When RuWCo2 in Pmm2 (3 + 3 superlattice) is calculated with PBEsol+DMFT, the largest long-lived d-shell local moment in the paramagnetic state is 0.392 μB, the maximum instantaneous local moment of a d shell is 1.558 μB and the quasi-particle mass in units of the bare band mass is 1.417.
When orthorhombic Pd5Ru in Cmmm is calculated with PBEsol+DMFT, the largest long-lived d-shell local moment in the paramagnetic state is 1.023 μB, the maximum instantaneous local moment of a d shell is 1.860 μB and the quasi-particle mass in units of the bare band mass is 1.563.
We ran PBEsol+DMFT on Cs2NiRhS4 in P2/m (3 + 3 superlattice) and found that its largest long-lived d-shell local moment in the paramagnetic state is 0.747 μB and its maximum instantaneous local moment of a d shell is 1.219 μB.
We ran PBEsol+DMFT on tetragonal Al4CoFe in P4/mmm and found that its largest long-lived d-shell local moment in the paramagnetic state is 0.343 μB, its maximum instantaneous local moment of a d shell is 1.613 μB and its quasi-particle mass in units of the bare band mass is 1.657.
When orthorhombic Co2HfNi2Pt in Imm2 (1 + 1 superlattice) is calculated with PBEsol+DMFT, the largest long-lived d-shell local moment in the paramagnetic state is 0.801 μB, the maximum instantaneous local moment of a d shell is 1.573 μB and the quasi-particle mass in units of the bare band mass is 2.097.
We ran PBEsol+DMFT on hexagonal CoMnSi in P63/mmc and found that its largest long-lived d-shell local moment in the paramagnetic state is 2.333 μB and its maximum instantaneous local moment of a d shell is 2.804 μB.
We ran PBEsol+DMFT on monoclinic Au2MnRhS4 in P2/c (2 + 2 superlattice) and found that its largest long-lived d-shell local moment in the paramagnetic state is 2.481 μB and its maximum instantaneous local moment of a d shell is 2.821 μB.
When tetragonal CoGaMoRh in P4/mmm (2 + 2 superlattice) is calculated with PBEsol+DMFT, the largest long-lived d-shell local moment in the paramagnetic state is 0.433 μB, the maximum instantaneous local moment of a d shell is 1.802 μB and the quasi-particle mass in units of the bare band mass is 1.554.
When orthorhombic B2IrRhSr in F222 (1 + 1 superlattice) is calculated with PBEsol+DMFT, the largest long-lived d-shell local moment in the paramagnetic state is 0.000 μB, the maximum instantaneous local moment of a d shell is 1.198 μB and the quasi-particle mass in units of the bare band mass is 1.020.
We ran PBEsol+DMFT on Nb6TlIn in Pm-3 (1 + 1 superlattice) and found that its largest long-lived d-shell local moment in the paramagnetic state is 0.215 μB, its maximum instantaneous local moment of a d shell is 1.756 μB and its quasi-particle mass in units of the bare band mass is 1.153.
We ran PBEsol+DMFT on BaCoRhP2 in I-4m2 and found that its largest long-lived d-shell local moment in the paramagnetic state is 0.294 μB, its maximum instantaneous local moment of a d shell is 1.433 μB and its quasi-particle mass in units of the bare band mass is 1.266.
When TiCoB3 in Cmcm is calculated with PBEsol+DMFT, the largest long-lived d-shell local moment in the paramagnetic state is 0.093 μB, the maximum instantaneous local moment of a d shell is 1.556 μB and the quasi-particle mass in units of the bare band mass is 1.198.
We ran PBEsol+DMFT on tetragonal Co3PtSi4Zr2 in P-4m2 and found that its largest long-lived d-shell local moment in the paramagnetic state is 0.175 μB, its maximum instantaneous local moment of a d shell is 1.401 μB and its quasi-particle mass in units of the bare band mass is 1.171.
When Cr3Ge in Pm-3n is calculated with PBEsol+DMFT, the largest long-lived d-shell local moment in the paramagnetic state is 0.183 μB, the maximum instantaneous local moment of a d shell is 1.961 μB and the quasi-particle mass in units of the bare band mass is 1.284.
We ran PBEsol+DMFT on D03 Fe3Ga and found that its largest long-lived d-shell local moment in the paramagnetic state is 2.268 μB and its maximum instantaneous local moment of a d shell is 2.571 μB.
When A15 Cr3Rh in Pm-3n is calculated with PBEsol+DMFT, the largest long-lived d-shell local moment in the paramagnetic state is 0.547 μB, the maximum instantaneous local moment of a d shell is 2.110 μB and the quasi-particle mass in units of the bare band mass is 1.530.
We ran PBEsol+DMFT on tetragonal RhTi2 in I4/mmm and found that its largest long-lived d-shell local moment in the paramagnetic state is 0.095 μB, its maximum instantaneous local moment of a d shell is 1.624 μB and its quasi-particle mass in units of the bare band mass is 1.149.
We ran PBEsol+DMFT on orthorhombic CoLaNi in Imma and found that its largest long-lived d-shell local moment in the paramagnetic state is 0.419 μB, its maximum instantaneous local moment of a d shell is 1.492 μB and its quasi-particle mass in units of the bare band mass is 1.778.
We ran PBEsol+DMFT on tetragonal AuCdTi2 in P4mm (1 + 1 superlattice) and found that its largest long-lived d-shell local moment in the paramagnetic state is 0.235 μB, its maximum instantaneous local moment of a d shell is 1.722 μB and its quasi-particle mass in units of the bare band mass is 1.230.
When tetragonal AlNbZr in P4/nmm is calculated with PBEsol+DMFT, the largest long-lived d-shell local moment in the paramagnetic state is 0.138 μB, the maximum instantaneous local moment of a d shell is 1.745 μB and the quasi-particle mass in units of the bare band mass is 1.060.
We ran PBEsol+DMFT on hexagonal Ir3Nb in P63/mmc and found that its largest long-lived d-shell local moment in the paramagnetic state is 0.030 μB, its maximum instantaneous local moment of a d shell is 1.700 μB and its quasi-particle mass in units of the bare band mass is 1.009.
We ran PBEsol+DMFT on MgCdCo2Ni2In2 in P-4m2 (1 + 1 superlattice) and found that its largest long-lived d-shell local moment in the paramagnetic state is 0.491 μB, its maximum instantaneous local moment of a d shell is 1.423 μB and its quasi-particle mass in units of the bare band mass is 1.810.
When orthorhombic CoGaPdSr in Pmm2 (1 + 1 superlattice) is calculated with PBEsol+DMFT, the largest long-lived d-shell local moment in the paramagnetic state is 0.885 μB, the maximum instantaneous local moment of a d shell is 1.544 μB and the quasi-particle mass in units of the bare band mass is 2.534.
When FeMoCoPt in P4/nmm (1 + 1 superlattice) is calculated with PBEsol+DMFT, the largest long-lived d-shell local moment in the paramagnetic state is 2.351 μB and the maximum instantaneous local moment of a d shell is 2.676 μB.
When orthorhombic Au2CoCu2In2Ni in Pmmm (2 + 2 superlattice) is calculated with PBEsol+DMFT (remark: not the ground state), the largest long-lived d-shell local moment in the paramagnetic state is 0.820 μB, the maximum instantaneous local moment of a d shell is 1.552 μB and the quasi-particle mass in units of the bare band mass is 1.883.
We ran PBEsol+DMFT on MoNi3 in P63/mmc and found that its largest long-lived d-shell local moment in the paramagnetic state is 0.254 μB, its maximum instantaneous local moment of a d shell is 1.802 μB and its quasi-particle mass in units of the bare band mass is 1.342.
We ran PBEsol+DMFT on PdNi3Ge2 in P4mm and found that its largest long-lived d-shell local moment in the paramagnetic state is 0.027 μB, its maximum instantaneous local moment of a d shell is 0.987 μB and its quasi-particle mass in units of the bare band mass is 1.195.
When tetragonal CTi2 in I41/amd is calculated with PBEsol+DMFT, the largest long-lived d-shell local moment in the paramagnetic state is 0.082 μB, the maximum instantaneous local moment of a d shell is 1.568 μB and the quasi-particle mass in units of the bare band mass is 1.186.
We ran PBEsol+DMFT on ZrNbFe in P4/mmm (1 + 1 superlattice) and found that its largest long-lived d-shell local moment in the paramagnetic state is 0.744 μB, its maximum instantaneous local moment of a d shell is 1.892 μB and its quasi-particle mass in units of the bare band mass is 1.669.
We ran PBEsol+DMFT on orthorhombic Ge2IrRh in Pmc21 (1 + 1 superlattice) and found that its largest long-lived d-shell local moment in the paramagnetic state is 0.000 μB, its maximum instantaneous local moment of a d shell is 1.165 μB and its quasi-particle mass in units of the bare band mass is 1.034.
We ran PBEsol+DMFT on FeCoZnSi in Pmma (2 + 2 superlattice) and found that its largest long-lived d-shell local moment in the paramagnetic state is 0.413 μB, its maximum instantaneous local moment of a d shell is 1.660 μB and its quasi-particle mass in units of the bare band mass is 1.511.
When a 2D slab of GeNi3Te2 (two layers, turned 180°, Te over Te) is calculated with PBEsol+DMFT, the largest long-lived d-shell local moment in the paramagnetic state is 0.085 μB, the maximum instantaneous local moment of a d shell is 0.990 μB and the quasi-particle mass in units of the bare band mass is 1.245.